Calculations on CaZrCl₆ (space group C2/m, monoclinic) with HSE06 hybrid DFT yield a calculated layer band gap of 4.72 eV. Calculations on C₈H₆Br₂CdN₄ (space group Cmcm, orthorhombic) with HSE06 hybrid DFT yield a calculated layer band gap of 1.51 eV. With HSE06 hybrid DFT, we obtain for Pt₂SnO₆ (space group C2/m, monoclinic) a calculated layer band gap of 3.51 eV. With HSE06 hybrid DFT, we obtain for BiSiTe₃ (space group P3̄1m, trigonal) a calculated layer band gap of 1.98 eV.